DFT-r2SCAN predicts that neutral niobium on the copper site in intermetallic Nb2MoCu (P4/mmm) (32-atom cell) has a mean outward shift of the defect site's first shell of neighbours of 0.017 Å and a largest shift of a host atom of 0.124 Å. DFT-r2SCAN predicts that a neutral cadmium-site vacancy (site 7 of 7) in Cd7Se6Te (R3m) (42-atom cell) has a mean outward shift of the defect site's first shell of neighbours of -0.152 Å and a largest shift of a host atom of 0.220 Å. r²SCAN+rVV10 gives a neutral sulfur-site vacancy (site 1 of 3) in NbW3S3Se5 (P3m1) (36-atom cell) a mean outward shift of the defect site's first shell of neighbours of -0.012 Å and a largest shift of a host atom of 0.046 Å. DFT-r2SCAN gives neutral germanium on the nickel site (12-fold site) in nickel zinc germanide (Ni6Zn2Ge) (P-62m) (27-atom cell) a mean outward shift of the defect site's first shell of neighbours of 0.010 Å and a largest shift of a host atom of 0.189 Å.